Computed values

crystal & case & functional & remark & energy of removal at the most favourable site found, using surface ligands where any are needed [eV] \\
\hline
rearranged form of hydroxylated tetragonal SrTiO3(001), SrO-ended, with OH that bridge two Sr and lattice OH, after adsorbing 1.7 HF per nm² & removal of one surface atom as H2O(g), 1.21 nm² cell & rev-vdW-DF2//r²SCAN+rVV10 & not checked against measurements; an upper bound & 1.09 \\
Ge(110) with one H on every top Ge atom after H→Br exchange of 8.8 per nm² & removal of one surface atom as GeBr4(g), lateral cell area of 1.36 nm² & RPBE//r²SCAN+rVV10 & not checked against measurements; a rebuilt layer, which a real surface needn't reach; an upper bound & 0.52 \\
GaN(10-10) terminated by one OH per top Ga and one H per top N, after OH→Br substitution of 6.1 per nm² & removal of one surface atom as GaBr3(g), lateral cell area of 0.99 nm² & r²SCAN+rVV10 & not checked against measurements; an upper bound & 4.97 \\
initially bare W(110), after adsorbing 7.1 Br per nm² & removal of one surface atom as WBr5(g), 0.85 nm² cell & rev-vdW-DF2//r²SCAN+rVV10 & not checked against measurements; an upper bound & 10.79 \\
rearranged form of fluorinated α-Al2O3(1-102), with terminal F and bridging F, after adsorbing 6.6 HF per nm² & removal of one surface atom as H2O(g), lateral cell area of 1.22 nm² & RPBE//r²SCAN+rVV10 & not checked against measurements; a rebuilt layer, which a real surface needn't reach; an upper bound & 1.43 \\
4H-SiC(000-1), with one H on each top C atom, after adsorbing 1.0 HF per nm² & removal of one surface atom as SiF(g), 0.98 nm² cell & rev-vdW-DF2//r²SCAN+rVV10 & not checked against measurements; a rebuilt layer, which a real surface needn't reach; an upper bound; on the hexagonally stacked one of this polytype's two terraces & 8.93 \\
initially bare Rh(111), after adsorbing 16.1 Cl per nm² & removal of one surface atom as RhCl3(g), 0.75 nm² cell & RPBE//r²SCAN+rVV10 & not checked against measurements; a rebuilt layer, which a real surface needn't reach; an upper bound; r2SCAN+rVV10's magnetism here may be an artefact & 1.34 \\
Cl-covered In0.5Ga0.5As(110) at a coverage of 8.2 Cl atoms/nm², starting from the clean surface & removal of one surface atom as InCl3(g), lateral cell area of 1.46 nm² & RPBE//r²SCAN+rVV10 & not checked against measurements; a rebuilt layer, which a real surface needn't reach; an upper bound; the alloy is an ordered stand-in & 0.50 \\
rearranged form of fluorinated monoclinic HfO2(-111), with F, after adsorbing 0.8 HF per nm² & removal of one surface atom as HfF4(g), 1.31 nm² cell & HSE06//r²SCAN+rVV10 & not checked against measurements; a rebuilt layer, which a real surface needn't reach; an upper bound & 1.85 \\
initially bare InP(110), after adsorbing 5.4 I per nm² & removal of one surface atom as PI3(g), 1.47 nm² cell & RPBE//r²SCAN+rVV10 & not checked against measurements; a rebuilt layer, which a real surface needn't reach; an upper bound & 2.16 \\
amorphous Si2N2O with 1.7 NH2, 3.4 OH and 3.4 NH per nm², after adsorbing 6.8 HF per nm² & removal of one surface atom as H2O(g), 1.18 nm² cell & r²SCAN+rVV10 & not checked against measurements; a rebuilt layer, which a real surface needn't reach; an upper bound; one patch of a glass that a learned potential made; the starting surface has a lower form & 1.29 \\
O-covered RuAl(110) at a coverage of 12.0 O atoms/nm², starting from the clean surface & removal of one surface atom as AlO(g), lateral cell area of 1.00 nm² & RPBE//r²SCAN+rVV10 & not checked against measurements; a rebuilt layer, which a real surface needn't reach; an upper bound; r2SCAN+rVV10's magnetism here may be an artefact & 5.51 \\